First-principles data

Task: estimate the a fit to the RPA's screening (on r2SCAN's bands) result for Al3Sr3N5 (space group P-1).
Answer: range-separation parameter μ 1.33 Å⁻¹

Q: What does a fit to the RPA's screening (on r2SCAN's bands) give for KAsSe2 (space group Cc)?
A: The range-separation parameter μ is 1.15 Å⁻¹.

Q: What does a fit to the RPA's screening (on r2SCAN's bands) give for MoSc2O6 (space group P321)?
A: The range-separation parameter μ is 1.41 Å⁻¹.

Task: estimate the a fit to the RPA's screening (on r2SCAN's bands) result for LiNbO3-type TiMgO3.
Answer: range-separation parameter μ 1.43 Å⁻¹

Task: estimate the a fit to the RPA's screening (on r2SCAN's bands) result for HgAg2GeSe2S2 (space group Pc).
Answer: range-separation parameter μ 1.21 Å⁻¹

Task: estimate the a fit to the RPA's screening (on r2SCAN's bands) result for Sc2Se2S (space group C2/m).
Answer: range-separation parameter μ 1.26 Å⁻¹

Q: What does a fit to the RPA's screening (on r2SCAN's bands) give for SnAg2Se3 (space group Cmc21)?
A: The range-separation parameter μ is 1.16 Å⁻¹.

Q: What does a fit to the RPA's screening (on r2SCAN's bands) give for hexagonal GaInO3?
A: The range-separation parameter μ is 1.44 Å⁻¹.

Task: estimate the a fit to the RPA's screening (on r2SCAN's bands) result for Cu2KAsS3 (space group P-1).
Answer: range-separation parameter μ 1.24 Å⁻¹

Task: estimate the a fit to the RPA's screening (on r2SCAN's bands) result for Bi2Ba2O5 (space group P21/c).
Answer: range-separation parameter μ 1.30 Å⁻¹

Q: What does a fit to the RPA's screening (on r2SCAN's bands) give for SnTi2CaO6 (space group Amm2)?
A: The range-separation parameter μ is 1.39 Å⁻¹.

Q: What does a fit to the RPA's screening (on r2SCAN's bands) give for Hf3Ba4O10 (space group I4/mmm)?
A: The range-separation parameter μ is 1.41 Å⁻¹.